Computed values

formula  symmetry  theory  result
Nb2Ge3C5  R3m  GGA-PBEsol  mean atomic volume 13 Å^3/atom
PtNi2Al3  Fmm2  GGA-PBEsol  mean atomic volume 13 Å^3/atom
ordered Sc0.5In0.5N  P4/mmm  rSCAN  modulus of rigidity (Hill average) 126.8 GPa; VRH Young's modulus 313.9 GPa; stiffness matrix element C11 396.9 GPa; stiffness matrix element C12 76.40 GPa; stiffness matrix element C13 133.0 GPa
Ti3VO6  R3  GGA-PBEsol  formation energy -2.9 eV per atom